Task: estimate the AM05 result for the (010) surface of LaCoC2 in Cc (10.8 Å film).
Answer: ionization potential 2.58 eV

Q: What does WC give for tetragonal Pd3W in I4/mmm, no. 139?
A: The theoretical bandgap energy is 0.00 eV.

Task: estimate the evGW0@r²SCAN result for Al substituting for Ga in CdGaSbTe in R3m (1 in 7).
Answer: theoretical max. energy gap near EF 0.749 eV and theoretical energy gap between occupied and unoccupied states 0.749 eV

Q: What does DFT (PBEsol) give for Ba8Mg2InSn in I4/mmm?
A: The average volume per atom is 45.2 Å^3/atom.

Q: What does r²SCAN+SOC give for a neutral nitrogen-on-phosphorus antisite defect (site 2 of 2) in orthorhombic In4NP3 in Pmm2, no. 25 (vs. pure elements, 32 atoms/cell)?
A: The E_form is 1.38 eV.

Q: What does HSE06 hybrid DFT give for the (110) face of monoclinic Ga2Ni5Pt2 in C2/m, no. 12 (13.5 Å thick layer)?
A: The density of states within about 0.2 eV of the Fermi energy is 0.592 states/eV per atom.

Task: estimate the MVS result for cubic AlGa4CuO8 in F-43m, no. 216.
Answer: density of states within about 0.4 eV of the Fermi energy 0.496 states/eV per atom

Task: estimate the SevenNet-l3i5 (machine-learned potential) result for neutral interstitial oxygen in Engel's salt (KMgH9C2O10) (vs. pure elements, 46 atoms/cell).
Answer: E_form 2.91 eV

Q: What does DFT (PBEsol) give for C substituting for B (3-fold site) in TaMn2B4 in Immm (1 in 20) (remark: doubtful: the average over energy may be far from the value at the Fermi level itself, and can even change the other way)?
A: The spin polarization near the Fermi level is -10.49 %.

Q: What does r2SCAN meta-GGA give for a neutral titanium vacancy in tetragonal AlZn2Rh4Ti in P4/mmm, no. 123 (vs. pure elements, 32 atoms/cell)?
A: The E_form is 4.53 eV.

Q: What does DFT (PBEsol) give for the (100) surface of Mn5ZnGa2 in I4/mmm (9.4 Å film) (remark: doubtful)?
A: The surface energy is 2.07 J m-2.

Q: What does DFT (PBEsol) give for the (001) face of orthorhombic CrHf2N3 in Immm, no. 71 (13.8 Å thick layer)?
A: The theoretical bandgap energy is 0.00 eV.

Q: What does DFT-LDA give for the (11-20) face of rhombohedral V2CS in R-3m, no. 166 (4.6 Å thick layer)?
A: The density of states within about 0.2 eV of the Fermi energy is 0.781 states/eV per atom.

Task: estimate the DFT (PBEsol) result for the (11-20) face of hexagonal AuLaGe in P-6m2, no. 187 (11.0 Å thick layer).
Answer: surface energy 1.23 J m-2

Q: What does HISS give for a sheet of In6Ga2TeSe7 (remark: doubtful)?
A: The EA is 3.90 eV.

Task: estimate the DFT (PBEsol) result for cubic GaCoRhMn in F-43m, no. 216.
Answer: elastic stiffness c12 178.3 GPa, elastic stiffness c44 131.7 GPa, maximum atom-resolved spin moment 3.036 μB, isotropic Poisson ratio (VRH) 0.311, polycrystalline longitudinal sound velocity 5.921 km s⁻¹ and vt (polycrystal) 3.098 km s⁻¹

Task: estimate the DFT (PBEsol) result for ZrV3C4 in R-3m.
Answer: average volume per atom 9.7 Å^3/atom

Q: What does HISS give for cubic In2Ti6O in Fm-3m, no. 225?
A: The me* is 0.46 m0.

Q: What does HSE06 hybrid DFT give for a (10-10)-oriented slab of Sn2Ir2Mg (~12 Å thick, indexed on the ordered crystal's axes, outermost Ir replaced by Co)?
A: The net magnetic moment μ is 0.25 μB/atom.

Q: What does PET-MAD-S 1.6 (machine-learned potential) give for bismuth replacing cadmium (site 1 of 3) in monoclinic Hg5Cd3Se8 in Pm, no. 6 (site fraction 1/6)?
A: The energy of substitution is 1.41 eV.

Task: estimate the optB88-vdW result for chromium replacing palladium in trigonal SnPdF6 in P-31c, no. 163 (site fraction 1/6) (remark: doubtful: it includes the strain energy of another functional's geometry).
Answer: energy of substitution -5.65 eV

Task: estimate the r²SCAN+D4 result for a neutral zinc vacancy (site 2 of 3) in monoclinic Zn3MgS3Te in Pm, no. 6 (32-atom supercell) (remark: doubtful).
Answer: total magnetic moment per cell 0.220 μB and maximum atom-resolved spin moment 0.060 μB

Task: estimate the HSEsol result for the (10-10) surface of AuBi in P63/mmc (11.9 Å film) (remark: doubtful: it includes the strain energy of another functional's geometry).
Answer: surface energy 0.50 J m-2

Q: What does DFT (PBEsol) give for tetragonal Bi4Hf5 in I4/m, no. 87?
A: The density of states within about 0.4 eV of the Fermi energy is 0.926 states/eV per atom.

Task: estimate the HISS result for trigonal GaBaNaF6 in P312, no. 149.
Answer: theoretical max. energy gap near EF 9.593 eV and theoretical energy gap between occupied and unoccupied states 9.593 eV

Q: What does HSE06 hybrid DFT give for hexagonal Zn6Sr8SF27 in P-6, no. 174?
A: The theoretical max. energy gap near EF is 3.695 eV, the theoretical energy gap between occupied and unoccupied states is 2.485 eV and the maximum atom-resolved spin moment is 0.617 μB.

Q: What does HSE06 hybrid DFT give for zirconium replacing chromium (12-fold site) in cubic Cr23C6 in Fm-3m, no. 225 (site fraction 1/23)?
A: The density of states within about 0.4 eV of the Fermi energy is 0.487 states/eV per atom.

Q: What does MS1 give for bismuth replacing tin in orthorhombic SnFeAg2S4 in Fmm2, no. 42 (site fraction 1/4)?
A: The theoretical max. energy gap near EF is 0.241 eV and the theoretical energy gap between occupied and unoccupied states is 0.000 eV.

Q: What does HSE06 hybrid DFT give for a neutral iron vacancy (next to 2 Co, 4 Fe, 2 Mn and 4 Ni) in monoclinic Ni2CoFe4Mn in P2/m, no. 10 (32-atom supercell)?
A: The density of states within about 0.4 eV of the Fermi energy is 0.348 states/eV per atom, the spin polarization near the Fermi level is -38.24 %, the total magnetic moment per cell is 72.03 μB and the maximum atom-resolved spin moment is 3.688 μB.

Q: What does HSE03 give for the (001) face of monoclinic Co7Nb2 in C2/m, no. 12 (5.8 Å thick layer)?
A: The density of states within about 0.2 eV of the Fermi energy is 0.593 states/eV per atom, the spin polarization near the Fermi level is 3.83 % and the maximum atom-resolved spin moment is 2.119 μB.

Task: estimate the HSE06 hybrid DFT result for arsenic replacing oxygen (next to 2 Ti) in orthorhombic barium metatitanate in Amm2, no. 38 (site fraction 1/24).
Answer: energy of substitution 8.23 eV

Task: estimate the HSE06 hybrid DFT result for the (110) face of monoclinic Mn3Cd2O8 in C2/m, no. 12 (10.0 Å thick layer) (remark: not the ground state).
Answer: EA 4.32 eV